First-principles data

crystal; symmetry; system; functional; remark; result
tetragonal ZnSiSb2; I-42d; -; r²SCAN+rVV10 and r²SCAN; signs depend on the cell's orientation; "piezoelectric modulus e14 -0.03 C/m²; piezoelectric modulus e36 -0.11 C/m²"
L12 ZrPt3; -; positive charge carriers (holes); r²SCAN + SOC; The undoped crystal's own electrons and holes change the coefficient by 10 μV/K or more up to 10²⁰ per cm³ at 300 K, up to 10²⁰ at 600 K and up to 10²⁰ at 900 K, and the second set's often at heavier doping and lower temperature too. Those values, of which some even have their sign reversed, hang on the overlap, and on giving electrons and holes the same relaxation time. HSE06 gives these bands no gap; "thermoelectric power at 300 K and a carrier density of 1e+18 cm⁻³ -12 μV K⁻¹; thermoelectric power at 300 K and a carrier density of 1e+19 cm⁻³ -12 μV K⁻¹; thermoelectric power at 300 K and a carrier density of 1e+20 cm⁻³ -8 μV K⁻¹; thermoelectric power at 300 K and a carrier density of 1e+21 cm⁻³ 2 μV K⁻¹"